Computed values

When the reaction Ru(CH2CHCH2)2(cod)* → Ru(CH2CHCH2)(CH2CCH2)(cod)* + H* on Ru(0001) precovered with 1.9 CH2CHCH2 per nm² (1.59 nm² cell, cod: 1,5-cyclooctadiene) is calculated with r2SCAN+rVV10//rev-vdW-DF2 (remark: the same calculation in rev-vdW-DF2 missed its lab check on clean surfaces' barriers), the forward activation barrier from the adsorbed reactant is 0.73 eV.

We ran rev-vdW-DF2 on Cp ligand loss, Al(N(CH3)2)2(C5H5)(ads) → Al(N(CH3)2)2(ads) + C5H5(ads), on the Al-terminated NiAl(100) surface (remark: this method missed its lab check; an adsorbate's ring lies on the surface, and has nearly left its metal) and found that its forward activation barrier from the adsorbed reactant is 1.10 eV.

We ran r2SCAN+rVV10//rev-vdW-DF2 on the reaction Ti(N(CH3)2)2Cl2* → Ti(N(CH3)2)2Cl* + Cl* on Si-terminated C54-TiSi2(111) precovered with 13.9 H per nm² (simulation cell of 1.36 nm² in the surface plane) (remark: the same calculation in rev-vdW-DF2 missed its lab check on clean surfaces' barriers; the surface itself rearranges; may include a further rebuilding of the surface) and found that its forward activation barrier from the adsorbed reactant is 1.09 eV.

We ran r2SCAN+rVV10//rev-vdW-DF2 on the dissociation of adsorbed CH3CCHC into adsorbed CH2CCHC and H on Ir(100) (remark: the same calculation in rev-vdW-DF2 missed its lab check) and found that its forward activation barrier from the adsorbed reactant is 0.70 eV.

We ran optB88-vdW//rev-vdW-DF2 on Cl loss from SiHCl3* to give SiHCl2* and Cl* on the Si-terminated (10-12) facet of TaSi2 already carrying 15.7 F adatoms per nm² (simulation cell of 1.53 nm² in the surface plane) (remark: the same calculation in rev-vdW-DF2 missed its lab check on clean surfaces' barriers; the surface itself rearranges; the layer rearranges into a lower form than its reference; the layer has a lower arrangement that the search missed; counts from the reactant's rearranged layer; the top may be too high, as its layer is in a higher form than the reactant's; the search may have missed a lower arrangement of the layer; may include a further rebuilding of the surface; further bonds break past the saddle) and found that its forward activation barrier from the adsorbed reactant is 2.61 eV.

We ran optB88-vdW//rev-vdW-DF2 on dissociation of adsorbed Mo(cyclo[C(CHCH3)CHCHCHCH]) into Mo* and cyclo[C(CHCH3)CHCHCHCH]* on Mo(110) (remark: the same calculation in rev-vdW-DF2 missed its lab check; an adsorbate's ring lies on the surface, and has nearly left its metal) and found that its forward activation barrier from the adsorbed reactant is 0.12 eV.

When CHCHCHCHC* decomposition to CHCHC* and C2H2* over the Si-terminated (210) facet of HfSi (lattice parameters ordered b < c < a) is calculated with optB88-vdW//rev-vdW-DF2 (remark: the same calculation in rev-vdW-DF2 missed its lab check; a much lower path may exist), the forward activation barrier from the adsorbed reactant is 1.67 eV.

We ran optB88-vdW//rev-vdW-DF2 on the dissociation of adsorbed Ni(C2H5)Cl into adsorbed Ni(C2H4)Cl and H on Ni(111) (remark: the same calculation in rev-vdW-DF2 missed its lab check) and found that its forward activation barrier from the adsorbed reactant is 0.66 eV.

We ran rev-vdW-DF2 on Mo(NH3)P(PF3)2* → Mo(NH3)P(PF3)* + PF3* on the Mo/N-terminated β-Mo2N(001) surface (remark: this method missed its lab check; only an estimate, as no saddle converged) and found that its forward activation barrier from the adsorbed reactant is 1.11 eV.

We ran rev-vdW-DF2 on the reaction CH3CH2I* → CH3CHI* + H* on Rh(111) precovered with 1.9 (MeCp) per nm² (1.57 nm² cell) (remark: this method missed its lab check on clean surfaces' barriers; only an estimate, as no saddle converged; further bonds break past the saddle; the top lies below the separated reactants or products) and found that its forward activation barrier from the adsorbed reactant is 0.37 eV.

When SiH3Cl(ads) → SiH3(ads) + Cl(ads) on WSi2(112) (tetragonal, Si termination, O precoverage 12.9 nm⁻²) (simulation cell of 1.24 nm² in the surface plane) is calculated with optB88-vdW//rev-vdW-DF2 (remark: the same calculation in rev-vdW-DF2 missed its lab check on clean surfaces' barriers; the surface itself rearranges; it may split as it lands; may include a further rebuilding of the surface), the forward activation barrier from the adsorbed reactant is 1.60 eV.

When the reaction Ni(dmap)2* → Ni(CH3N(CH3)CH2C(CH3)O)(dmap)* + H* on Ni/Si-terminated NiSi(111) precovered with 5.2 Cl per nm² (1.54 nm² cell, dmap: 1-dimethylamino-2-propoxide) is calculated with RPBE//rev-vdW-DF2 (remark: the layer rearranges into a higher form than its reference, and a lower one may exist; the search may have missed a lower arrangement of the layer; the reactant is unbound in this method, so this means little), the forward activation barrier from the adsorbed reactant is 1.48 eV.

When the reaction SiH4* → SiH3* + H* on Si-terminated CoSi2(111) precovered with 0.7 iPr-dad per nm² (1.49 nm² cell, iPr-dad: 1,4-diisopropyl-1,4-diazabutadiene) is calculated with rev-vdW-DF2 (remark: this method missed its lab check on clean surfaces' barriers; DFT didn't follow the whole path), the forward activation barrier from the adsorbed reactant is 0.42 eV, the reverse barrier referenced to the products adsorbed separately is 1.47 eV and the transition-state energy relative to the gas-phase reactant is 0.15 eV.

We ran r2SCAN+rVV10//rev-vdW-DF2 on the reaction Si2Cl6* → SiCl2SiCl3* + Cl* on Si-terminated NbSi2(10-12) precovered with 3.3 N(CH3)2 per nm² (1.53 nm² cell) (remark: the same calculation in rev-vdW-DF2 missed its lab check on clean surfaces' barriers; an adsorbed state may be short-lived; the layer rearranges into a higher form than its reference, and a lower one may exist; the search may have missed a lower arrangement of the layer; getting through the layer probably has a higher barrier) and found that its forward activation barrier from the adsorbed reactant is 0.03 eV.

We ran optB88-vdW//rev-vdW-DF2 on the dissociation of adsorbed Al(CH3)F into adsorbed Al(CH3) and F on Pt(111) (remark: the same calculation in rev-vdW-DF2 missed its lab check; a bond is so stretched that an adsorbate may be little more than its pieces) and found that its forward activation barrier from the adsorbed reactant is 2.00 eV.

We ran optB88-vdW//rev-vdW-DF2 on the reaction MoOBr* → MoO* + Br* on Mo/Si-terminated tetragonal MoSi2(110) (remark: the same calculation in rev-vdW-DF2 missed its lab check) and found that its forward activation barrier from the adsorbed reactant is 1.77 eV.

When the reaction Ru(EtCp)2* → Ru(cyclo[C(CHCH3)CHCHCHCH])(EtCp)* + H* on Al-terminated RuAl(100) precovered with 22.3 Ru per nm² (simulation cell of 1.61 nm² in the surface plane) is calculated with rev-vdW-DF2 (remark: this method missed its lab check on clean surfaces' barriers; an adsorbate's ring lies on the surface, and has nearly left its metal; it may split as it lands; the search may have missed a lower arrangement of the layer), the forward activation barrier from the adsorbed reactant is 0.10 eV.

We ran RPBE//rev-vdW-DF2 on the aluminum–F bond-breaking step Al(N(CH3)2)F* → Al(N(CH3)2)* + F* on the Al-terminated D023 ZrAl3(110) slab and found that its forward activation barrier from the adsorbed reactant is 0.71 eV.

We ran RPBE//rev-vdW-DF2 on the reaction Ti(CH3)2Cp2* → Ti(CH2)(CH3)Cp2* + H* on Si/Ti-terminated Ti5Si3(0001) (remark: the program warned about an electronic state; only an estimate, as no saddle converged) and found that its forward activation barrier from the adsorbed reactant is 1.22 eV and its transition-state energy relative to the gas-phase reactant is 1.08 eV.

When the reaction CH3CHCH2N(CH3)CH3* → CH3N(CH3)CH2CHCH2* + H* on Al-terminated Ni2Al3(10-11) is calculated with optB88-vdW//rev-vdW-DF2 (remark: the same calculation in rev-vdW-DF2 missed its lab check; the barrier may be too low, as DFT didn't follow the whole path), the forward activation barrier from the adsorbed reactant is 1.51 eV.

When Al(CH3)3* ⟶ Al(CH3)2* + CH3* on Al/Sc-terminated Al3Sc(111) with an Br areal density of 7.7 atoms per nm² (simulation cell of 1.16 nm² in the surface plane) is calculated with optB88-vdW//rev-vdW-DF2 (remark: the same calculation in rev-vdW-DF2 missed its lab check on clean surfaces' barriers), the forward activation barrier from the adsorbed reactant is 1.81 eV and the transition-state energy relative to the gas-phase reactant is 1.21 eV.

When the elementary step CoH(PF3)4* → Co(PF3)4* + H* on CoSi(100) (Co/Si termination, Si precoverage 14.1 nm⁻²) (simulation cell of 1.56 nm² in the surface plane) is calculated with rev-vdW-DF2 (remark: this method missed its lab check on clean surfaces' barriers; the surface itself rearranges), the forward activation barrier from the adsorbed reactant is 0.22 eV and the transition-state energy relative to the gas-phase reactant is -0.43 eV.

We ran optB88-vdW//rev-vdW-DF2 on the reaction Al(CH3CH(CH2)CH3)2(Cp)* → Al(CH3CH(CH2)CH3)2* + (Cp)* on Al/Cu-terminated θ-CuAl2(101) (remark: the same calculation in rev-vdW-DF2 missed its lab check; only an estimate, as no saddle converged) and found that its forward activation barrier from the adsorbed reactant is 0.41 eV and its transition-state energy relative to the gas-phase reactant is -1.17 eV.